First-principles data

rutile niobium(IV) oxide | PET-OMat-S (machine-learned potential) | minimum optical phonon frequency ω_min at the Γ point (imaginary modes negative) 100.0 1/cm
B2 nickel monoaluminide (Pm3̄m, No. 221), uniaxially strained by +1% along [111] | DFT-LDA | minimum optical phonon frequency ω_min at the Γ point (imaginary modes negative) 304.5 1/cm
Ag₂CuSn (Pmn2₁, No. 31), pressurized to 20 GPa | SCAN | calculated band gap E_g 0.00 eV
MoSSe (P6̄m2, No. 187), (0001) plane strained biaxially by -2.25% | GFN1-xTB (tight binding) (remark: doubtful: it relaxed to a cell whose proportions differ from the given one's by over 8%) | conduction-band effective mass 0.87 m₀
Fe₂OTe (P2₁/m, No. 11) | DFT (PBE) | total magnetic moment per atom 0.21 Bohr magnetons per atom
tetragonal BaNi2As2 (I4/mmm), +0.75% biaxial strain in the (001) plane | DFT-LDA | V/N 18.8 Å3/atom
FLiNb₄O₅ (P4/mmm, No. 123) | r2SCAN meta-GGA | enthalpy of formation -2.47 eV/atom
SiC (P-6m2), +1% uniaxial strain along [1-100] | rev-vdW-DF2 | E_strained − E_unstrained 1.977 meV per atom | axial stress under uniaxial loading (tensile positive) 4.625 GPa
NbPS₄ (I4̄, No. 82), (001) plane strained biaxially by +1% | SevenNet-l3i5 (machine-learned potential) | V/N 28.2 Å3/atom
LiNbSe₃ (C2/m, No. 12) | SevenNet-l3i5 (machine-learned potential) (remark: doubtful: it relaxed to a cell whose proportions differ from the given one's by over 8%) | V/N 23.8 Å3/atom
tungsten mononitride (P6₃mc, No. 186) | DFT (PBE) (remark: doubtful) | avg. Fermi velocity v_F 3.854 10⁵ m/s
CaHf₂O₅ (Cmcm, No. 63), (001) plane strained biaxially by +1.5% | r2SCAN meta-GGA | mean in-plane stress (negative in compression) 4.550 GPa
ordered Hf₁.₅Zr₁.₅C₂ (P3m1, No. 156) | DFT (PBEsol) | mean density of states in a window of roughly ±0.2 eV centred on E_F 0.237 states/eV per atom
CuInCl4 (P2/m), at 4 GPa | PBE+D3(BJ) | maximum first-shell bond length around copper 2.489 Å | (V − V_0)/V_0 -11.76 %
O₃SbTl (R3̄, No. 148) | DFT (PBE) | calculated band gap E_g 2.55 eV
AlO₄ScZn (R3m, No. 160), (0001) plane strained biaxially by -1.2% | PET-OMat-S (machine-learned potential) | V/N 11.0 Å3/atom